harmonic transition-state theory on r2SCAN+rVV10//rev-vdW-DF2 gives the reaction NH* + O* → OH* + N* on Mo/Si-terminated tetragonal MoSi2(110) (remark: the same calculation in rev-vdW-DF2 missed its lab check on barriers) a log10 k_fwd (s⁻¹ per site, unit coverages) at 200 °C of 0.9, a log10 k_fwd (s⁻¹ per site, unit coverages) at 300 °C of 2.9, a log10 k_fwd (s⁻¹ per site, unit coverages) at 400 °C of 4.4 and a log10 of the reverse rate constant in s⁻¹ at 300 °C, per site at unit coverages of 7.3.

harmonic transition-state theory on rev-vdW-DF2 gives Al(CH3)2Br(ads) → Al(CH3)2(ads) + Br(ads) on the Mo(321) surface (remark: this method missed its lab check on barriers; the barrier may be too low, as DFT didn't follow the whole path) a log10 k_fwd (s⁻¹) at 200 °C of 11.1, a log10 k_fwd (s⁻¹) at 300 °C of 11.3, a log10 k_fwd (s⁻¹) at 400 °C of 11.5, a log10 of the reverse rate constant in s⁻¹ at 300 °C, per site at unit coverages of 4.4 and a base-10 logarithm of the reactive sticking coefficient at 300 °C of 0.0.

harmonic transition-state theory on RPBE//rev-vdW-DF2 gives the reaction CH3C(O)O* + O* → CH2C(O)O* + OH* on Ir(111) a log10 k_fwd (s⁻¹ per site, unit coverages) at 200 °C of -7.9, a log10 k_fwd (s⁻¹ per site, unit coverages) at 300 °C of -4.4, a log10 k_fwd (s⁻¹ per site, unit coverages) at 400 °C of -1.9 and a log10 of the reverse rate constant in s⁻¹ at 300 °C, per site at unit coverages of 5.3.

harmonic transition-state theory on optB88-vdW//rev-vdW-DF2 gives the reaction Al(CH3CH(CH2)CH3)(N(CH3)2)* → Al(N(CH3)2)* + CH3CH(CH2)CH3* on Al-terminated Al3Ta(110) (remark: the same calculation in rev-vdW-DF2 missed its lab check on barriers) a log10 k_fwd (s⁻¹) at 200 °C of 1.3, a log10 k_fwd (s⁻¹) at 300 °C of 3.2, a log10 k_fwd (s⁻¹) at 400 °C of 4.5 and a log10 of the reverse rate constant in s⁻¹ at 300 °C, per site at unit coverages of 10.4.

harmonic transition-state theory on optB88-vdW//rev-vdW-DF2 predicts that the reaction CH2N* → CH2* + N* on Hf/N-terminated HfN(100) (remark: the same calculation in rev-vdW-DF2 missed its lab check on barriers; the program warned about an electronic state) has a log10 k_fwd (s⁻¹) at 200 °C of -5.2, a log10 k_fwd (s⁻¹) at 300 °C of -2.3, a log10 k_fwd (s⁻¹) at 400 °C of -0.3 and a log10 of the reverse rate constant in s⁻¹ at 300 °C, per site at unit coverages of 7.4.

harmonic transition-state theory on optB88-vdW//rev-vdW-DF2 gives the elementary step *AlH2(Me-amd) → *AlH2 + *Me-amd on the Al/Co termination of CoAl(110) (Me-amd: N,N'-dimethylacetamidinate) (remark: the same calculation in rev-vdW-DF2 missed its lab check on barriers; the path may rise further; a much lower path may exist; only an estimate, as no saddle converged) a log10 k_fwd (s⁻¹) at 200 °C of -3.5, a log10 k_fwd (s⁻¹) at 300 °C of -1.3, a log10 k_fwd (s⁻¹) at 400 °C of 0.3, a log10 of the reverse rate constant in s⁻¹ at 300 °C, per site at unit coverages of 7.6 and a base-10 logarithm of the reactive sticking coefficient at 300 °C of 0.0.

harmonic transition-state theory on r2SCAN+rVV10//rev-vdW-DF2 predicts that the reaction Ru(PhEt)(chd)* → Ru(cyclo[C(CHCH3)CHCHCHCHCH])(chd)* + H* on Ru(0001) precovered with 10.1 H per nm² (1.59 nm² cell, PhEt: ethylbenzene, chd: 1,3-cyclohexadiene) (remark: the same calculation in rev-vdW-DF2 missed its lab check on clean surfaces' barriers; the search may have missed a lower arrangement of the layer; may be too fast, as any rise to the separated fragments isn't counted) has a log10 k_fwd (s⁻¹) at 200 °C of 10.7, a log10 k_fwd (s⁻¹) at 300 °C of 11.1 and a log10 k_fwd (s⁻¹) at 400 °C of 11.4.

harmonic transition-state theory on RPBE//rev-vdW-DF2 predicts that SiHBr_ads → SiH_ads + Br_ads on silicon-terminated NbSi2(10-12) (remark: an earlier saddle may be higher) has a log10 k_fwd (s⁻¹) at 200 °C of 6.7, a log10 k_fwd (s⁻¹) at 300 °C of 7.8, a log10 k_fwd (s⁻¹) at 400 °C of 8.5 and a log10 of the reverse rate constant in s⁻¹ at 300 °C, per site at unit coverages of 3.5.

harmonic transition-state theory on optB88-vdW//rev-vdW-DF2 gives the reaction CF3CCHC(CF2)O* → CF2CCHC(CF2)O* + F* on Al-terminated θ-CuAl2(001) (remark: the same calculation in rev-vdW-DF2 missed its lab check on barriers; the barrier may be far too high, as the path may not begin at the reactant's lowest pose) a log10 k_fwd (s⁻¹) at 200 °C of 6.6, a log10 k_fwd (s⁻¹) at 300 °C of 7.7, a log10 k_fwd (s⁻¹) at 400 °C of 8.4 and a log10 of the reverse rate constant in s⁻¹ at 300 °C, per site at unit coverages of -5.8.

harmonic transition-state theory on rev-vdW-DF2 gives the elementary step CH3C(C)C(CH)CH3* → CH3C(C)C(C)CH3* + H* on the Ru/Si-terminated (110) surface of RuSi in the CsCl structure type (remark: this method missed its lab check on barriers) a log10 k_fwd (s⁻¹) at 200 °C of 10.4, a log10 k_fwd (s⁻¹) at 300 °C of 10.9, a log10 k_fwd (s⁻¹) at 400 °C of 11.3 and a log10 of the reverse rate constant in s⁻¹ at 300 °C, per site at unit coverages of 9.6.

harmonic transition-state theory on optB88-vdW//rev-vdW-DF2 gives CNH* dissociation into NH* and C* on Ni(111) (remark: the same calculation in rev-vdW-DF2 missed its lab check on barriers) a log10 k_fwd (s⁻¹) at 200 °C of -5.6, a log10 k_fwd (s⁻¹) at 300 °C of -2.6, a log10 k_fwd (s⁻¹) at 400 °C of -0.6 and a log10 of the reverse rate constant in s⁻¹ at 300 °C, per site at unit coverages of 0.9.

harmonic transition-state theory on RPBE//rev-vdW-DF2 gives CH3N(C)CH2(ads) → CH3N(C)CH(ads) + H(ads) on the W(110) surface a log10 k_fwd (s⁻¹) at 200 °C of 8.8, a log10 k_fwd (s⁻¹) at 300 °C of 9.5, a log10 k_fwd (s⁻¹) at 400 °C of 10.1 and a log10 of the reverse rate constant in s⁻¹ at 300 °C, per site at unit coverages of 4.9.

harmonic transition-state theory on r2SCAN+rVV10//rev-vdW-DF2 gives SiClCH3* → CH3* + SiCl* over the Si-terminated (011) facet of IrSi (b < a < c) (remark: the same calculation in rev-vdW-DF2 missed its lab check on barriers) a log10 k_fwd (s⁻¹) at 200 °C of 3.0, a log10 k_fwd (s⁻¹) at 300 °C of 4.7, a log10 k_fwd (s⁻¹) at 400 °C of 5.9 and a log10 of the reverse rate constant in s⁻¹ at 300 °C, per site at unit coverages of 5.3.

harmonic transition-state theory on rev-vdW-DF2 predicts that the surface reaction CH3CH(CH2)NCHCNC(CH2)CH3* → CH3CH(CH2)NCHCNC(CH2)CH2* + H* on the Ni-terminated δ-Ni2Si(100) surface (axes b < a < c) (remark: this method missed its lab check on barriers) has a log10 k_fwd (s⁻¹) at 200 °C of 4.0, a log10 k_fwd (s⁻¹) at 300 °C of 5.5, a log10 k_fwd (s⁻¹) at 400 °C of 6.5 and a log10 of the reverse rate constant in s⁻¹ at 300 °C, per site at unit coverages of 7.5.

harmonic transition-state theory on optB88-vdW//rev-vdW-DF2 predicts that SiFI_ads → SiI_ads + F_ads on silicon-terminated TaSi2(10-12) (remark: the same calculation in rev-vdW-DF2 missed its lab check on barriers; the surface itself rearranges) has a log10 k_fwd (s⁻¹) at 200 °C of 9.6, a log10 k_fwd (s⁻¹) at 300 °C of 10.1, a log10 k_fwd (s⁻¹) at 400 °C of 10.4 and a log10 of the reverse rate constant in s⁻¹ at 300 °C, per site at unit coverages of 7.3.

harmonic transition-state theory on RPBE//rev-vdW-DF2 gives CHNH(ads) → HCN(ads) + H(ads) on the Co(0001) surface a log10 k_fwd (s⁻¹) at 200 °C of 2.8, a log10 k_fwd (s⁻¹) at 300 °C of 4.7, a log10 k_fwd (s⁻¹) at 400 °C of 6.0 and a log10 of the reverse rate constant in s⁻¹ at 300 °C, per site at unit coverages of 0.8.